DFT results

reaction Cu(P(CH3)3)(Cp)* → Cu(cyclo[CCHCHCHCH])(P(CH3)3)* + H* on Al-terminated θ-CuAl2(001) | harmonic transition-state theory on RPBE//rev-vdW-DF2 | log10(k_f/s⁻¹) at 200 °C 4.3 | log10(k_f/s⁻¹) at 300 °C 5.8 | log10(k_f/s⁻¹) at 400 °C 6.9 | log₁₀(k_−1/s⁻¹), reverse step, per site with θ = 1 for each reacting adsorbate, T = 300 °C 4.5 | base-10 logarithm of the reactive sticking coefficient at 300 °C -8.5
initially bare W(110), after adsorbing 7.1 Cl per nm², removal of one surface atom as WCl4(g), 0.85 nm² cell | RPBE//r2SCAN+rVV10 (remark: not checked against measurements; an upper bound) | ΔE_rem (minimum over sites found, any ligands supplied by the surface) 6.51 eV